{"formula": "antifluorite Rb2Se", "sg": "Fm-3m", "xc": "DFT-PBE", "lowest zone-center optical phonon frequency (negative if imaginary) [cm-1]": 75.19}
{"formula": "Zr-Al-Sn compound ZrAl2Sn", "sg": "#25", "xc": "PET-OMat-S (machine-learned potential)", "lowest zone-center optical phonon frequency (negative if imaginary) [cm-1]": 72.25}
{"formula": "Zn2PF", "sg": "#187", "xc": "DFT (LDA)", "lowest zone-center optical phonon frequency (negative if imaginary) [cm-1]": -59.71}
{"formula": "molybdomenite (PbSeO3)", "xc": "DFT (LDA)", "lowest zone-center optical phonon frequency (negative if imaginary) [cm-1]": 51.73}
{"formula": "Rh-Pt-Cu compound RhPtCu2", "sg": "#123", "xc": "DFT-PBEsol", "lowest zone-center optical phonon frequency (negative if imaginary) [cm-1]": 126.6}
{"formula": "wurtzite CdO", "sg": "#186", "case": "+3% biaxial strain in the (11-20) plane", "xc": "DFT-PBE", "lowest zone-center optical phonon frequency (negative if imaginary) [cm-1]": 57.30}
{"formula": "WC-type MoP", "case": "at 10 GPa", "xc": "DFT (LDA)", "lowest zone-center optical phonon frequency (negative if imaginary) [cm-1]": 442.9}
{"formula": "galena (PbS)", "sg": "Fm-3m", "case": "+2.4% shear strain between [001] and [110]", "xc": "PET-MAD-S 1.6 (machine-learned potential)", "lowest zone-center optical phonon frequency (negative if imaginary) [cm-1]": 66.89}
{"formula": "ordered Ga0.2Al0.8P", "sg": "#119", "case": "-1% biaxial strain in the (001) plane", "xc": "DFT-PBE", "lowest zone-center optical phonon frequency (negative if imaginary) [cm-1]": 84.71, "mean electronic dielectric constant ε_∞": 8.586, "long-wavelength refractive index n_∞ averaged over polarisation directions": 2.930}
{"formula": "SrTaO2Se", "sg": "P4/mmm", "xc": "DFT (LDA)", "lowest zone-center optical phonon frequency (negative if imaginary) [cm-1]": -121.0}
{"formula": "Cu-Sn-Pd compound Cu2SnPd", "sg": "#187", "xc": "DFT-PBE", "lowest zone-center optical phonon frequency (negative if imaginary) [cm-1]": 72.11}
{"formula": "strontium calcium bismuth oxide (Sr2Ca2Bi2O)", "sg": "#44", "xc": "DFT-PBE", "lowest zone-center optical phonon frequency (negative if imaginary) [cm-1]": 48.17}
{"formula": "lithium indium oxide (LiInO2)", "sg": "#166", "xc": "PBE+D3(BJ)", "lowest zone-center optical phonon frequency (negative if imaginary) [cm-1]": 131.2}
{"formula": "ZrSi5Ge6", "sg": "#156", "xc": "PET-MAD-S 1.6 (machine-learned potential)", "lowest zone-center optical phonon frequency (negative if imaginary) [cm-1]": -33.86}
{"formula": "GaBP2", "sg": "P-6m2", "xc": "DFT (LDA)", "lowest zone-center optical phonon frequency (negative if imaginary) [cm-1]": -221.4}
{"formula": "Fe-Co-Pd compound Fe6CoPd5", "sg": "#123", "xc": "MACE-MPA-0 (machine-learned potential)", "lowest zone-center optical phonon frequency (negative if imaginary) [cm-1]": 81.07}